compound & method & shortest adatom–Au bond length at the saddle point of the hop with the lowest activation energy [Å] & height above the topmost atom of the clean surface at the saddle point of the lowest-barrier hop [Å] & Bader charge at the saddle point of the lowest-barrier hop [e] & Hirshfeld spin moment (absolute value) of the diffusing adatom at the top of the lowest hopping barrier [Bohr magnetons] \\
\hline
a single Al adatom on Au(111) under 3% of biaxial compression & r2SCAN+rVV10 & 2.44 & 1.81 & 1.23 & 0.00 \\